First-principles data

## NbIr2Pt [P4/mmm]
DFT (r2SCAN) results
⟨q_Bader⟩(Nb): 1.68 e
⟨q_Bader⟩(Ir): -0.53 e
⟨q_Bader⟩(Pt): -0.63 e

## Sr3MgIn2 [P4/mmm]
DFT (r2SCAN) results
⟨q_Bader⟩(Sr): 1.24 e
⟨q_Bader⟩(Mg): -0.91 e
⟨q_Bader⟩(In): -1.40 e

## FeCH3PO3·H2O [P21]
r²SCAN+rVV10 results
⟨q_Bader⟩(Fe): 1.49 e
⟨q_Bader⟩(H): 0.28 e
⟨q_Bader⟩(C): -0.74 e
⟨q_Bader⟩(P): 3.67 e
⟨q_Bader⟩(O): -1.46 e

## YPd2Si2 [I4/mmm]
DFT (r2SCAN) results
⟨q_Bader⟩(Y): 1.77 e
⟨q_Bader⟩(Pd): -0.85 e
⟨q_Bader⟩(Si): -0.04 e

## NbMoSe4 [P-6m2]
r²SCAN+rVV10 results
⟨q_Bader⟩(Nb): 1.50 e
⟨q_Bader⟩(Mo): 1.09 e
⟨q_Bader⟩(Se): -0.65 e

## Sn2(SO4)3 [P-1]
DFT (r2SCAN) results
⟨q_Bader⟩(Sn): 2.21 e
⟨q_Bader⟩(S): 4.09 e
⟨q_Bader⟩(O): -1.39 e

## NiAgSn2 [P-3m1]
DFT (r2SCAN) results
⟨q_Bader⟩(Ni): -0.45 e
⟨q_Bader⟩(Ag): -0.26 e
⟨q_Bader⟩(Sn): 0.36 e

## VCo6Ga5 [Cmmm]
DFT (r2SCAN) results
⟨q_Bader⟩(V): 1.06 e
⟨q_Bader⟩(Co): -0.39 e
⟨q_Bader⟩(Ga): 0.26 e